Calculated properties

| compound | symmetry | functional | ΔH_f [eV per atom] |
|---|---|---|---|
| La1 P2 Pt2 Sr1 | P-3m1, no. 164 | GGA-PBEsol | -1.28 |
| ordered In2.5Ga0.5Te2 | C2/m, no. 12 | MACE-MPA-0 (machine-learned potential) | -0.27 |
| RbAgO2 | Pmmm | GGA-PBEsol | -0.68 |
| S2 Se3 Sn1 Te1 W2 | Cm, no. 8 | optPBE-vdW | -0.34 |
| Al1 Ca2 O6 V1 | Fm-3m, no. 225 | GGA-PBEsol | -2.95 |
| Au1 Hf2 Ni1 | Amm2, no. 38 | SevenNet-0 (machine-learned potential) | -0.49 |
| Cu1 In3 La1 | I4mm, no. 107 | r²SCAN | -0.49 |
| Cu3 Ru2 | I4/mmm, no. 139 | GGA-PBEsol | 0.31 |
| Ca1 La1 Si2 | Amm2, no. 38 | SCAN | -0.68 |
| V2Ir3Si | P4/mmm | SevenNet-l3i5 (machine-learned potential) | -0.53 |
| Co1 Cu1 Sn2 | P-3m1, no. 164 | GGA-PBEsol | -0.07 |
| Cu3GaS4 | I-42m | MACE-MPA-0 (machine-learned potential) | -0.41 |